Calculations on a single Ni adatom on the W(211) surface with PBEsol yield a nearest-neighbor W distance at the saddle point of the minimum-barrier hop of 2.38 angstrom, a height above the topmost atom of the clean surface at the saddle point of the lowest-barrier hop of 1.16 angstrom, a net Bader charge at the saddle point of the lowest-energy hopping path of -0.31 e and an absolute Hirshfeld spin moment of the adatom at the saddle point of the easiest hop of 0.00 Bohr magnetons.